When Sn on Si's site in TiSi2 in Fddd is calculated with RPBE on r2SCAN geometries (remark: not checked against measurements), the Sn impurity formation energy, referenced to bulk Sn and bulk Si is 1.35 eV.
We ran PBEsol on rescaled r2SCAN geometries on B at a vacancy trap site in cubic W in Im-3m, cubic (B with 5 W neighbors, incl. vacancy formation, μ_B from α-rhombohedral B) (remark: not checked against measurements) and found that its solution energy without ZPE correction is 2.67 eV.
We ran r2SCAN+rVV10 on one Ar atom in TiO2 glass (lowest-energy solute site in one amorphous cell, centred 2.34 Å from the nearest atom of the solute-free host, minimum solute–host separation r(Ar–O) = 2.63 Å) (remark: not checked against measurements; a learned potential made the glass) and found that its energy of solution from the gas phase (negative if energetically favourable) is 1.04 eV and its ΔZPE of dissolution is 0.03 eV.
We ran rev-vdW-DF2 on r2SCAN+rVV10 geometries on one Xe atom in amorphous carbon-doped silicon oxide (SiCOH) with a methyl/Si molar ratio of two thirds (represented by Si27C18O45H54) (lowest-energy solute site in one amorphous cell, centred 2.63 Å from the nearest atom of the solute-free host, minimum solute–host separation r(Xe–H) = 2.97 Å) (remark: not checked against measurements; the glass is a bond-switching model) and found that its energy of solution from the gas phase (negative if energetically favourable) is 0.01 eV.
When O trapped at a vacancy of Ru in RuSi in Pm-3m (O next to 2 Si and 1 Ru, including the vacancy's formation, O taken from H2O with release of H2, removed Ru referred to the pure element) is calculated with r2SCAN+rVV10 on rescaled r2SCAN geometries (remark: not checked against measurements), the solution energy without ZPE correction is 3.63 eV and the zero-point-corrected dissolution energy (zero-point term from r²SCAN) is 3.42 eV.
When an Na atom dissolved interstitially in amorphous TeO2 (charge state +1, E_F at midgap, averaged over the lowest-energy site of each cell) is calculated with DFT-r2SCAN (remark: not checked against measurements; a learned potential made the glass), the solution energy relative to bulk Na is -2.36 eV and the E_sol vs. isolated Na atom is -3.44 eV.
We ran r2SCAN+rVV10 on one HF molecule in FSG (SiOF) with 7 at.% F (modeled as Si36F8O68) (lowest-energy solute site in one amorphous cell, centred 2.76 Å from the nearest atom of the solute-free host, minimum solute–host separation r(H–O) = 1.72 Å) (remark: not checked against measurements; the glass is a bond-switching model) and found that its energy of solution from the gas phase (negative if energetically favourable) is -0.54 eV and its ΔZPE of dissolution is 0.07 eV.
We ran r2SCAN on r2SCAN+rVV10 geometries on one Cl2 molecule in SiO2 glass (lowest-energy solute site in one amorphous cell, centred 3.43 Å from the nearest atom of the solute-free host, minimum solute–host separation r(Cl–O) = 2.90 Å) (remark: not checked against measurements; a learned potential made the glass) and found that its energy of solution from the gas phase (negative if energetically favourable) is -0.22 eV.
We ran PBEsol on r2SCAN geometries on Ge on Mo's site in MoSi2 in I4/mmm (remark: not checked against measurements; may not be converged with the cell's size) and found that its Ge impurity formation energy, referenced to bulk Ge and bulk Mo is 5.51 eV.
We ran optB86b-vdW on r2SCAN geometries on a Co-for-Ta substitution in hexagonal TaSi2 in P6222, hexagonal (rich conditions defined by equilibrium with the elemental solids or by vacancy formation energies falling to zero, other intermetallic or compound phases disregarded) (remark: not checked against measurements) and found that its defect formation energy of dissolved Co, Ta-rich chemical potentials, bulk Co reference is 1.90 eV and its defect formation energy of dissolved Co, Si-rich chemical potentials, bulk Co reference is 0.54 eV.
When B at an interstitial site in cubic NiAl in Pm-3m, cubic (energetically preferred site, surrounded by 2 Ni and 4 Al, B chemical potential from rhombohedral α-B) is calculated with RPBE on rescaled r2SCAN geometries (remark: not checked against measurements), the solution energy without ZPE correction is 2.61 eV.
When one extra Cu atom in amorphous SiC:H containing 42% H (charge state -1, E_F at midgap, averaged over the lowest-energy site of each cell) is calculated with r2SCAN+rVV10 on r2SCAN geometries (remark: not checked against measurements; the glass is a bond-switching model), the solution energy relative to bulk Cu is 1.67 eV and the E_sol vs. isolated Cu atom is -2.46 eV.
When B bound to the Al vacancy in hexagonal Ti2AlC in P63/mmc, hexagonal (B coordination: 4 Al + 4 Ti, vacancy E_f included, reference states: α-B (rhombohedral) and pure Al) is calculated with DFT-r2SCAN (remark: not checked against measurements), the solution energy without ZPE correction is 2.41 eV.
When O bound to the Si vacancy in cubic Mo3Si in Pm-3n, cubic (O next to 4 Mo, one Mo atom moved from its own site to a site of Si, including the vacancy's formation, O taken from H2O with release of H2, removed Si referred to the pure element) is calculated with DFT-r2SCAN (remark: not checked against measurements), the solution energy without ZPE correction is 4.60 eV and the zero-point-corrected energy of solution ΔE_sol is 4.38 eV.
When a La-for-Al substitution in cubic Al3Sc in Pm-3m, cubic is calculated with optB86b-vdW on r2SCAN geometries (remark: not checked against measurements), the La impurity formation energy, referenced to bulk La and bulk Al is 2.83 eV.
When one N2 molecule in Ta2O5 glass (lowest-energy solute site in one amorphous cell, centred 2.61 Å from the nearest atom of the solute-free host, minimum solute–host separation r(N–O) = 2.59 Å) is calculated with PBE0-D3(BJ) on r2SCAN+rVV10 geometries (remark: not checked against measurements; a learned potential made the glass), the energy of solution from the gas phase (negative if energetically favourable) is 0.01 eV.
We ran r2SCAN+rVV10 on rescaled r2SCAN geometries on O bound to the W vacancy in hexagonal WC in P-6m2, hexagonal (O next to 5 W and 1 C, host C displaced off the lattice sites, including the vacancy's formation, O taken from O2 gas, removed W referred to the pure element) (remark: not checked against measurements) and found that its solution energy without ZPE correction is 4.20 eV and its zero-point-corrected dissolution energy (zero-point term from r²SCAN) is 4.23 eV.
We ran PBEsol on r2SCAN geometries on a Mg-for-Ru substitution in cubic RuAl in Pm-3m, cubic (remark: not checked against measurements) and found that its Mg impurity formation energy, referenced to bulk Mg and bulk Ru is 0.86 eV.
We ran DD-PBE0 on r2SCAN geometries on an extra Ga atom in organosilicate glass (SiCOH) with one methyl group to three Si (charge 0, mean over cells' lowest sites) (remark: not checked against measurements; the glass is a bond-switching model) and found that its E_sol vs. isolated Ga atom is -0.07 eV.
When one H2O molecule in Si2N2O glass (lowest-energy solute site in one amorphous cell, centred 3.14 Å from the nearest atom of the solute-free host, minimum solute–host separation r(H–N) = 2.48 Å) is calculated with rev-vdW-DF2 on r2SCAN+rVV10 geometries (remark: not checked against measurements; a learned potential made the glass; for the intact gas, which may also react with the glass), the energy of solution from the gas phase (negative if energetically favourable) is -0.58 eV.
When Cl bound to the Al vacancy in cubic IrAl in Pm-3m, cubic (Cl coordinated by 8 Ir and 6 Al, vacancy formation energy included, Cl referenced to Cl2 gas and removed Al to elemental Al) is calculated with PBEsol on rescaled r2SCAN geometries (remark: not checked against measurements; the real crystal is probably full of vacancies, unlike this ideal one), the solution energy without ZPE correction is 5.08 eV and the zero-point-corrected dissolution energy (zero-point term from r²SCAN) is 5.10 eV.
When one Ar atom in a-SiOCN (11 at.% H, Si40O40N18C10H14 supercell) (lowest-energy solute site in one amorphous cell, centred 2.83 Å from the nearest atom of the solute-free host, minimum solute–host separation r(Ar–H) = 2.83 Å) is calculated with rev-vdW-DF2 on r2SCAN+rVV10 geometries (remark: not checked against measurements; the glass is a bond-switching model), the energy of solution from the gas phase (negative if energetically favourable) is -0.28 eV.
We ran PBEsol on rescaled r2SCAN geometries on I trapped at a vacancy in Ir in Fm-3m (I next to 12 Ir, including the vacancy's formation, I taken from HI with release of H2) (remark: not checked against measurements) and found that its solution energy without ZPE correction is 4.25 eV and its zero-point-corrected dissolution energy (zero-point term from r²SCAN) is 4.25 eV.
When an extra Ru atom in amorphous TaN (relaxed from the largest voids, mean over sites) is calculated with DFT-r2SCAN (remark: not checked against measurements; a learned potential made the glass), the solution energy relative to bulk Ru is 0.78 eV.
When N trapped at a vacancy of Al in TiAl3 in I4/mmm (the lowest of the inequivalent Al sites, N next to 3 Al and 2 Ti, including the vacancy's formation, N taken from N2 gas, removed Al referred to the pure element) is calculated with RPBE on rescaled r2SCAN geometries (remark: not checked against measurements), the solution energy without ZPE correction is 0.95 eV and the zero-point-corrected dissolution energy (zero-point term from r²SCAN) is 0.97 eV.
When a Ni-for-N substitution in trigonal Nb2N in P-31m, trigonal (energetically preferred inequivalent site, rich-limit μ set by the bulk elements or by vacancies forming spontaneously, secondary compounds excluded) is calculated with PBEsol on r2SCAN geometries (remark: not checked against measurements), the defect formation energy of dissolved Ni, Nb-rich chemical potentials, bulk Ni reference is 2.38 eV and the defect formation energy of dissolved Ni, N-rich chemical potentials, bulk Ni reference is 5.60 eV.
When an extra In atom in organosilicate glass (SiCOH) with one methyl group to three Si (charge state q = 0, lowest-energy site per supercell, averaged over supercells) is calculated with DD-PBE0 on r2SCAN geometries (remark: not checked against measurements; the glass is a bond-switching model), the E_sol vs. isolated In atom is -0.02 eV.
When a Cu-for-B substitution in hexagonal ZrB2 in P6/mmm, hexagonal is calculated with optB86b-vdW on r2SCAN geometries (remark: not checked against measurements; may not be converged with the cell's size), the Cu impurity formation energy, referenced to bulk Cu and bulk B is 2.51 eV.
When a Ru-for-N substitution in trigonal V2N in P-31m, trigonal (most stable of the symmetry-inequivalent sites) is calculated with PBEsol on r2SCAN geometries (remark: not checked against measurements), the solution energy of Ru relative to bulk Ru and N2 is 6.99 eV.
We ran PBEsol on rescaled RPBE geometries on F at an interstitial site in cubic Ni in Fm-3m, cubic (FM state, most stable position, F 4-fold coordinated to Ni, F chemical potential from F2(g)) (remark: not checked against measurements) and found that its solution energy without ZPE correction is 1.86 eV and its ZPE-corrected solution energy (ZPE from RPBE) is 1.91 eV.
We ran PBEsol on r2SCAN geometries on an Sn atom dissolved interstitially in amorphous SiO2 (charge state +2, E_F at midgap, averaged over the lowest-energy site of each cell) (remark: not checked against measurements; a learned potential made the glass) and found that its solution energy relative to bulk Sn is 2.73 eV and its E_sol vs. isolated Sn atom is -0.84 eV.
We ran r2SCAN on r2SCAN+rVV10 geometries on one Ar atom in borosilicate glass with a 4:15 molar ratio of boron to silicon (model composition Si30B8O72) (lowest-energy solute site in one amorphous cell, centred 3.39 Å from the nearest atom of the solute-free host, minimum solute–host separation r(Ar–O) = 3.41 Å) (remark: not checked against measurements; the glass is a bond-switching model) and found that its energy of solution from the gas phase (negative if energetically favourable) is -0.09 eV.